Calculated properties

Crystal; Space group; Case; Functional; Remark; Result
a-In-Zn-O (cation ratio In:Zn = 1:5); -; "O atom (bonded to 1 In and 3 Zn; 2.96 Å from the defect) (the lower in shift of 2 such) at an O vacancy (charge +2; the missing O was bonded to 2 In and 2 Zn; nearest metals Zn at 2.3 Å, Zn at 2.4 Å, In at 2.4 Å, In at 2.7 Å and Zn at 2.9 Å)"; r²SCAN; "not checked against measurements; a learned potential made the glass; without the cell's charged background, about 0.2 eV higher per unit of positive charge; with the core hole its sign may differ"; "ΔE_B(O 1s, initial state) with respect to the pristine-film O average 0.03 eV; initial-state O 1s core-level binding energy shift relative to the same atom in the defect-free structure 0.20 eV"
Ni2Al3; P-3m1, no. 164; Fe_Al defect, most favorable crystallographically distinct site; r²SCAN; not checked against measurements; Fe impurity formation energy, referenced to bulk Fe and bulk Al 1.66 eV
Al7BN8; Cm; interstitial C, an ordered alloy; r2SCAN with HSE06 band edges; "a lower state may be missing; the host's gap may be too narrow"; "ε(2+/+) − E_v 2.45 eV; E_c − ε(2+/+) 2.64 eV; ε(+/0) − E_v 2.76 eV; E_c − ε(+/0) 2.33 eV"
(0001) LaF3 surface; -; ligand transfer F* + AlCl3 → Cl* + AlFCl2, which hands Cl to a top La atom (originally bonded to 9 F), 1.33 nm² slab cell; r2SCAN+rVV10; "this method missed its lab check on barriers; a higher saddle may lie on the way; a lower path may exist"; "reaction barrier with respect to the adsorbed reactant 0.87 eV; ΔE_TS (relative to the separated reactants) -1.45 eV; reverse activation barrier relative to the adsorbed products 1.42 eV; overall barrier height with desorption, max(E_j − E_i) for state j after state i 2.49 eV"
uncharged 180° domain wall in an SnS-type monolayer of GeSe; -; at +4% strain along the armchair axis with the other axis held, started on a row with an upper metal, two walls per 10 cells; PBEsol; "not checked against measurements; the wall may be at a saddle, and functionals differ widely"; "DW energy E_DW (negative if the striped state is preferred) 62.29 meV/Å; wall width (steepest-slope definition, between rows) 7.1 Å; maximum polar displacement within a domain as a fraction of the single-domain value 0.98"
HfO2; Pca2_1, no. 29; La_Hf defect, total magnetic moment 2 μB for q = +1 and 1 μB for q = 0, metastable configuration at q = 0; HISS; the same atoms are lower as another defect; "total mass-weighted distortion ΔQ (+1/0) 3.23 amu^½ Å; ΔR_max between charge states +1 and 0 0.22 Å"
a-InGaZnO (In:Ga:Zn = 3:1:1); -; "O atom (bonded to 2 In, 1 Ga and 1 Zn; 3.91 Å from the defect) at interstitial H (charge -1; as H on metal; nearest metals In at 1.8 Å, In at 2.3 Å, In at 2.7 Å, In at 3.0 Å and Ga at 3.2 Å)"; HSE06 on r2SCAN geometries; "such values missed their lab check; a learned potential made the glass; usually not the lowest form at this charge"; ¹⁷O NMR quadrupolar coupling parameter C_Q 3.29 MHz
TiN(001)/monoclinic HfO2(010)/TiN(001) capacitor with excess oxygen (7.5 atoms/nm²); -; "added C atom (bonded to 1 O at 1.36 Å, 1 N at 1.42 Å and 2 Ti at 2.08 to 2.17 Å; 1.0 Å outside the electrode's outer plane) at C on O's site (1.0 Å outside the electrode's outer plane) in a stack"; LAK ΔSCF on r2SCAN geometries; "atoms' shifts narrowly missed their lab check; one small model of the interface; includes a wider rearrangement of the stack; atoms move off their sites; the oxide's binding energies are probably too high"; C 1s BE (vs. E_F, calibrated to one measured line) 284.78 eV
gas-phase adduct of In(OH)2Cl with H2O preceding protonolysis to In(OH)3 and HCl; -; S = 0; PBE0-D3(BJ)//ωB97X-D3(BJ); not checked against measurements; enthalpy change from the free reactants at 298 K -69.3 kJ/mol
the reaction Mo(N(CH3)2)4* → Mo(N(CH3)2)3* + N(CH3)2* on Si-terminated tetragonal MoSi2(112) precovered with 19.4 Mo per nm²; -; 1.65 nm² cell; harmonic transition-state theory on r2SCAN+rVV10//rev-vdW-DF2; "the same calculation in rev-vdW-DF2 missed its lab check on clean surfaces' barriers; may be too fast, as any rise to the separated fragments isn't counted"; "log₁₀ of the forward rate constant k_f (s⁻¹) at 200 °C 9.2; log₁₀ of the forward rate constant k_f (s⁻¹) at 300 °C 9.8; log₁₀ of the forward rate constant k_f (s⁻¹) at 400 °C 10.2; log10 of the reactive sticking probability at 300 °C 0.0"
gaseous PtMe(cod); -; name: (1,5-cyclooctadiene)(methyl)platinum; binary-encounter-Bethe (BEB) theory on G0W0 levels//ωB97X-D3(BJ); not checked against measurements; "total ionization cross section at an incident electron energy of 8 eV 0.322 Å²; total ionization cross section at an incident electron energy of 10 eV 1.58 Å²; total ionization cross section at an incident electron energy of 12 eV 3.42 Å²; total ionization cross section at an incident electron energy of 15 eV 7.50 Å²; total ionization cross section at an incident electron energy of 20 eV 14.8 Å²; total ionization cross section at an incident electron energy of 30 eV 24.9 Å²"
2-atom Ir cluster on bare C54-TiSi2(001); -; minimum-energy geometry found, adsorbate–surface reaction allowed; RPBE; "the same calculation in r2SCAN+rVV10 missed its lab check; it reacts with the surface, and a lower structure may well be missing; the thin slab distorts; the surface is metastable, as it has a lower form"; E_f/atom, referenced to the bulk metal -1.46 eV
wurtzite GaN with Li on 8.33% of the cation sites and Zr on 16.7% of the cation sites; -; stress-free, one quasi-random Ga36Zr8Li4N48 cell; r²SCAN; not checked against measurements; "basal-plane static dielectric constant at fixed strain 11.06; static dielectric constant parallel to c at constant strain, ε_∥^S 13.42"
clean Mo(110) surface; -; N atom (bonded to O and Co, and to 3 Mo of the surface) of intact adsorbed Co(CO)3(NO), adsorbed at a surface density of 0.89 × 10¹⁴ per cm²; r2SCAN+rVV10; -; "N–O bond length 1.36 Å; N–Co bond length 1.88 Å; shortest N–Mo_surf bond distance 2.10 Å; maximum N–Mo bond distance to the substrate 2.18 Å; height above the topmost non-hydrogen atom of the adsorbate-free surface 1.5 Å"
Si(100)-(2×1), with one Cl on each dimer atom, after 3.4 exchanges per nm² of Cl for F; -; one impact of a neutral 25 eV Ar atom, incident along the normal, on a line that passes 1.55 Å from F 1.5 Å above the top and 1.89 Å from Si at the top, slab at 0 K, at the moment of the greatest force on the projectile; r2SCAN molecular dynamics; one trajectory, not a mean; "net force on the projectile 12.1 eV/Å; projectile distance to the closest silicon atom 1.87 Å; instantaneous penetration depth of the projectile from the topmost host atom (negative above it) 0.88 Å; instantaneous projectile kinetic energy 6.05 eV"
gaseous SiF3(OEt); -; name: ethoxytrifluorosilane; binary-encounter-Bethe (BEB) theory on G0W0 levels//ωB97X-D3(BJ); not checked against measurements; "total ionization cross section at an incident electron energy of 15 eV 0.385 Å²; total ionization cross section at an incident electron energy of 20 eV 2.28 Å²; total ionization cross section at an incident electron energy of 30 eV 6.31 Å²; total ionization cross section at an incident electron energy of 50 eV 10.4 Å²; total ionization cross section at an incident electron energy of 70 eV 11.9 Å²; total ionization cross section at an incident electron energy of 100 eV 12.3 Å²"
reaction Pt(MeCp)(CH3)3(g) + 3/4 HCHO(g) → Pt(s) + cyclo[C(CH2)CHCHCHCH](g) + 3/2 C2H2(g) + 3/4 CO(g) + 17/4 H2(g); -; -; optB88-vdW//rev-vdW-DF2; this method missed its lab check, putting depositions too far uphill; "ΔE_elec of reaction 4.95 eV; Δ_rG at 200 °C, p_i = 1 bar for every gas 0.47 eV; Δ_rG at 300 °C, p_i = 1 bar for every gas -0.26 eV; Δ_rG at 400 °C, p_i = 1 bar for every gas -1.00 eV"
hexagonal La2O3(0001) hydroxylated to 10.0 OH groups per nm²; -; "band of the bend of OH bonded to three La (the higher in wavenumber of 2 such; one mode per cell) at the reacting site before the step O-H* + SiMe3(NMe2) → O-SiMe3* + HNMe2, 1.2 nm² per periodic cell"; r2SCAN+rVV10; "such values missed their lab check in r2SCAN+rVV10; one of several forms of this termination"; harmonic frequency 517 cm⁻¹
CH3CH2I* → CH2CH2I* + H* on Ru(0001) precovered with 2.9 PF3/nm²; -; slab cell with a surface area of 1.02 nm²; rev-vdW-DF2; "this method missed its lab check on clean surfaces' barriers; an adsorbed state may be short-lived"; reverse barrier height, E_b,rev, from products at infinite separation on the surface 0.99 eV
(0001) surface of fluorinated α-Al2O3, 10.2 F atoms/nm²; -; reaction Al(CH3)* + 2 F* → Al vacancy + AlF2(CH3)(g) at a top Al atom (originally bonded to 3 F and 3 O), surface: rebuilt, cell area: 1.37 nm²; ωB97M-V//r2SCAN+rVV10; "not checked against measurements; a state may be metastable; the surface has many rebuilt forms, and lower ones may exist"; energy required for desorption of the etch product 4.40 eV
diamond-cubic Ge; -; (H_i + V_Ge) complex, lowest-energy configuration for each charge state; DD-r2SCAN; -; "minimum principal component of the elastic dipole tensor for q = 0 (positive = expansive) -12.9 eV; second-largest principal component of the elastic dipole tensor for charge state 0 (positive if the defect expands the lattice) -2.8 eV; maximum eigenvalue of the elastic dipole tensor P_ij for q = 0 (positive = expansive) 3.5 eV"
monoclinic ZrO2; P2_1/c, no. 14; (Ga_Zr + Cl_O) complex, charge +1, spin 1/2, on the O site with 3 Zr at a mean 2.09 Å, about C1 symmetry, nucleus: O with 1 Ga at 2.07 Å and 3 Zr at 2.26 to 2.30 Å, 2.63 Å from the atom with the most spin; r2SCAN on HSE06 geometries; "this charge is never the stable one; in a test radical the isotropic part was over 25% off the all-electron value"; "Fermi contact hyperfine coupling a_iso of ¹⁷O -2.59 MHz; axial component of the ¹⁷O hyperfine tensor, (A∥ − A_iso)/2 -4.46 MHz"
zinc-blende GaSb; F-43m; vacancy on Ga's site, charge -3; r²SCAN; "a lower structure may have been missed; this charge state may not be the stable one"; distance of the 4 nearest-neighbour Sb atoms from the vacant lattice site 2.32 Å
diffusion of the interstitial O along the Σ3 (112)[1-10] symmetric tilt grain boundary in CsCl-type RuAl; -; -; RPBE; not checked against measurements; "migration energy along [1-10] 1.07 eV; migration energy along [11-1] 1.61 eV; lowest-direction migration energy relative to bulk -0.19 eV; migration barrier in the easiest direction minus the bulk's, plus the segregation energy -0.80 eV"
α-cristobalite SiO2(101) surface with 4.9 single silanol groups per nm²; -; "C atom (in C7H9O3Ru; bonded to 3 H and C) of the adsorbed product of the step O-Ru(EtCp)* + O3 → O-Ru(EtCpO3)* (earlier: Ru(EtCp)(dmpd) binds at O-H and loses dmpd as Hdmpd; dmpd = 2,4-dimethylpentadienyl), adsorbed at a surface density of 0.61 × 10¹⁴ per cm²"; HSE06 ΔSCF on r2SCAN+rVV10 geometries; "its lab check passed, but had no case like this; the product may have lower forms"; C 1s core ionization energy (relative to the vacuum level of the surface with no adsorbate, calibrated using one experimental peak) 289.94 eV
an In dangling bond (backed by two As and one O) near the interface of Al2O3 on In-terminated InAs(001); -; 0.7 Å into the InAs from interface 2, the lower cation-terminated (001) face of InAs against Al2O3, total charge 0, reaction: In• + NH3 → In-NH2 + H; r2SCAN+rVV10; "one path at one site in one model; the released atom ends up bonded, not free; a carrier stays in the bands, so the reacting atoms have another charge; not checked against measurements"; reaction energy 1.16 eV
Co; Fm-3m, no. 225; pair of substitutional manganese (replacing cobalt) and interstitial oxygen atoms, cell with 108 lattice sites, defect–defect distance 1.94 Å, 4 bridging host atoms, O 5-fold coordinated to Co; r²SCAN; -; "change in relaxation volume upon pair formation -0.1 Å3; greatest distance moved by a host atom 0.19 Å; Bader charge on Mn 0.63 e; shortest Mn-Co interatomic distance 2.47 Å; offset Δr(Mn) from the lattice site 0.13 Å; Bader charge on O -1.19 e"
one B atom on free-standing monolayer 1H-WS2 lacking two S atoms, one from each face and as near each other as possible; -; -; RPBE-D3(0) on r2SCAN+rVV10 geometries; barely checked against measurements; "binding energy E_b at the lowest-energy site (with respect to the isolated atom, positive for binding) 5.11 eV; ΔE_trap at the deepest site (relative to a pristine-sheet adatom, negative if trapped) -3.08 eV"
HCOOH* → HCOO* + H* on Rh(111) precovered with 3.0 CH2CHCH2/nm²; -; slab cell with a surface area of 1.01 nm²; RPBE//rev-vdW-DF2; not checked against measurements; reaction energy relative to isolated adsorbed species, without coadsorbate interactions -0.54 eV
TaN; P-62m, no. 189; gold interstitial migration; optB86b-vdW on r2SCAN geometries; "not checked against measurements; may not be converged with the cell's size"; formation energy of the highest transition state for Au migration, referenced to bulk Au 12.37 eV
Hf_Al defect near the interface between amorphous HfO2 and the amorphous Al2O3 beneath it; -; site in the amorphous Al2O3 film, 2.1 Å off interface 1, CN = 5 (O); HISS; "one site in one model; the glass itself may hold the carrier; the same calculation in HSE06 missed its lab check"; defect level (+1/0) above E_V of a-HfO2 6.06 eV
amorphous Ga-Zn oxide (Ga:Zn = 5:1); -; "O atom (bonded to 3 Ga; 2.16 Å from the defect) at an O vacancy (charge +2; the missing O was bonded to 3 Ga; nearest metals Ga at 2.2 Å, Ga at 2.3 Å, Ga at 2.4 Å, Ga at 2.9 Å and Ga at 3.3 Å)"; r²SCAN; "such values missed their lab check; a learned potential made the glass"; "¹⁷O NMR quadrupolar coupling parameter C_Q 6.19 MHz; EFG tensor asymmetry 0.38"